DFT results

compound & space group & system & functional & remark & theoretical band gap [eV] & observed \\
\hline
monoclinic Cd$_2$MgAsClI$_2$ & Pm & - & BEEF-vdW & - & 0.98 & - \\
monoclinic Pd$_5$CuIr$_4$ & P2/m & - & DFT-r2SCAN & - & 0.00 & - \\
tetragonal Ca$_4$AsSeSCl & I$\bar{4}$m2 & - & DSH & - & 2.82 & - \\
MgAu2F8 & C2/m & - & DFT-HSE06 & - & 3.68 & - \\
trigonal Hf$_3$S$_4$Se$_2$ & P3m1 & - & HSE06+D3(BJ) & - & 1.41 & - \\
AuPO4 & C2/c & - & N12-SX & - & 3.77 & - \\
tetragonal Au$_2$TiHf & P4mm & under biaxial strain of -2.25% in the (001) plane & r²SCAN+D3(BJ)-ATM & - & 0.00 & - \\
Mg4Te3Se & P63mc & - & GW (G0W0@r²SCAN) & - & 3.81 & - \\
tetragonal AlLuSi & I4$_1$md & at the lattice parameters of YAlSi & DFT-r2SCAN & - & 0.00 & - \\
A-type Y$_2$O$_3$ & - & under +1.8% shear between [0001] and [11$\bar{2}$0] & sX-LDA & - & 5.51 & unstrained Y2O3 (Ia-3): band gap = 5.8 eV \\
MgHgTe2 & Pmn21 & at 3 GPa & DFT (LDA) & - & 0.59 & - \\
triclinic Zn$_4$MgS$_4$Te & P1 & - & B3LYP & - & 3.43 & - \\
cubic Mo$_2$TiNb & F$\bar{4}$3m & - & LDA (VWN) & - & 0.00 & - \\
triclinic Sn$_2$PbZnP$_3$Sb & P1 & under biaxial strain of +1% in the (100) plane & SOGGA11-X & - & 1.82 & - \\
Na2CdZnP2 & P-6m2 & - & DFT-r2SCAN & - & 0.74 & - \\
orthorhombic Sn$_2$CuAu$_2$Co & Immm & uniaxially strained by +1.5% along [100] & DFT-HSE06 & not the ground state & 0.00 & - \\
hexagonal AlZnHf$_4$O$_2$ & P$\bar{6}$m2 & - & DFT-HSE06 & - & 0.00 & - \\
rhombohedral CdO & R3m & uniaxially strained by +2% along [0001] & DFT (LDA) & - & 0.00 & unstrained CdO (rock-salt, Fm-3m): band gap = 0.8 eV (298 K, indirect) \\
tetragonal Zn$_4$RbP$_2$As & P4/mmm & - & DFT (LDA) & doubtful: the gap is so narrow that the bands may be crossed or inverted & 0.02 & - \\
RuPdAlGa & Pmmm & on the lattice of RuPdZnGa & HISS & - & 0.00 & - \\
WInO4 & P21/c & - & DFT-r2SCAN & - & 0.00 & - \\
trigonal PtNbHfS$_6$ & P3m1 & - & BEEF-vdW & - & 0.00 & - \\
tetragonal GaAlTa$_8$Ge$_2$ & P422 & - & HISS+SOC & - & 0.00 & - \\
orthorhombic CuRhRuTa & Pmmm & - & r²SCAN+rVV10 & - & 0.00 & - \\
MgHfN2 & R-3m & - & HSE12 & - & 2.54 & - \\
monoclinic Zr$_3$TiSeTe$_7$ & Pm & - & HSE06+D3(BJ) & - & 0.00 & - \\
rhombohedral Sn$_2$GeSi & R3m & under biaxial strain of -1.5% in the (0001) plane & DFT-HSE06 & - & 0.62 & - \\
tetragonal Al$_6$IrLa & P4/mmm & - & DFT-HSE06 & - & 0.00 & - \\
monoclinic PtZrS$_2$Se$_2$ & C2/m & - & vdW-DF-cx & doubtful: the gap is so narrow that the bands may be crossed or inverted & 0.05 & - \\
Hf2RhAu3 & P4mm & +1% uniaxial strain along [110] & LAK & - & 0.00 & - \\
cubic Li$_2$O & Fm$\bar{3}$m & - & DFT-HSE06 & - & 6.67 & band gap = 8.0 eV (single crystal) \\
CaB2GeO6 & R-3 & - & DFT-PBEsol & - & 4.68 & - \\